First-principles data

| compound | symmetry | functional | result | measured |
|---|---|---|---|---|
| Ca(VO)$_2$(PO$_4$)$_2$ | Fdd2, orthorhombic | r²SCAN+U | density 3.63 g/cm^3; E$_{hull}$ (compound itself excluded from the hull) -18 meV per atom | - |
| AgZnInTe$_3$ | Cc, monoclinic | r²SCAN+rVV10 | density 5.88 g/cm^3; E$_{hull}$ (compound itself excluded from the hull) 13 meV per atom; energy of cohesion 2.88 eV atom⁻¹ | - |
| Rb$_2$LiNbSe$_4$ | Fddd, orthorhombic | r²SCAN+rVV10 | density 3.85 g/cm^3; E$_{hull}$ (compound itself excluded from the hull) -4 meV per atom; energy of cohesion 3.90 eV atom⁻¹ | - |
| Fe$_7$Ir | Im$\bar{3}$m, cubic | DFT-r2SCAN | density 9.92 g/cm^3; E$_{hull}$ (compound itself excluded from the hull) -5 meV per atom; energy of cohesion 5.06 eV atom⁻¹ | - |
| ScInN$_2$ | P$\bar{4}$m2, tetragonal | DFT-r2SCAN | density 5.20 g/cm^3; E$_{hull}$ (compound itself excluded from the hull) 180 meV per atom; energy of cohesion 4.96 eV atom⁻¹ | - |
| Ba$_2$O | P4/nmm, tetragonal | DFT-r2SCAN | density 3.86 g/cm^3; E$_{hull}$ (compound itself excluded from the hull) 51 meV per atom; energy of cohesion 4.11 eV atom⁻¹; DOS at the Fermi level 0.35 per eV per atom | - |
| Co$_7$Ir | P$\bar{6}$m2, hexagonal | DFT-r2SCAN | density 11.19 g/cm^3; energy of cohesion 4.97 eV atom⁻¹; DOS at the Fermi level 0.76 per eV per atom | - |
| Zr2Co2Pb | Cmmm | DFT-r2SCAN | density 9.21 g/cm^3; E$_{hull}$ (compound itself excluded from the hull) 36 meV per atom; energy of cohesion 4.97 eV atom⁻¹; DOS at the Fermi level 0.65 per eV per atom | - |
| GdMoO4F | P21/c | r²SCAN+U | density 5.51 g/cm^3; E$_{hull}$ (compound itself excluded from the hull) -4 meV per atom | - |
| NbMo2C2 | R-3m | DFT-r2SCAN | density 8.55 g/cm^3; E$_{hull}$ (compound itself excluded from the hull) 66 meV per atom; energy of cohesion 6.86 eV atom⁻¹; DOS at the Fermi level 0.48 per eV per atom | - |
| ZnNiMnO4 | Imma | r²SCAN+U | density 5.67 g/cm^3; E$_{hull}$ (compound itself excluded from the hull) 20 meV per atom | - |
| ZnCrO$_4$ | Cmcm, orthorhombic | r²SCAN+rVV10 | density 4.29 g/cm^3; E$_{hull}$ (compound itself excluded from the hull) -58 meV per atom; energy of cohesion 4.61 eV atom⁻¹ | - |
| Li$_2$Nb$_5$C$_3$ | R$\bar{3}$m, rhombohedral | r²SCAN+rVV10 | density 5.69 g/cm^3; E$_{hull}$ (compound itself excluded from the hull) 252 meV per atom; energy of cohesion 6.29 eV atom⁻¹; DOS at the Fermi level 0.41 per eV per atom | - |
| PrGeO | R$\bar{3}$m, rhombohedral | DFT-r2SCAN | density 6.42 g/cm^3; E$_{hull}$ (compound itself excluded from the hull) -19 meV per atom | - |
| LuSi$_2$ | Cmcm, orthorhombic | DFT-r2SCAN | density 6.87 g/cm^3; E$_{hull}$ (compound itself excluded from the hull) 78 meV per atom; energy of cohesion 5.03 eV atom⁻¹; DOS at the Fermi level 0.37 per eV per atom | LuSi2 (phase not stated): density 7.81 g/cm³ (X-ray density) |
| InSn4Te5 | R-3m | r²SCAN+rVV10 | density 6.54 g/cm^3; E$_{hull}$ (compound itself excluded from the hull) 17 meV per atom; energy of cohesion 3.20 eV atom⁻¹; DOS at the Fermi level 0.31 per eV per atom | - |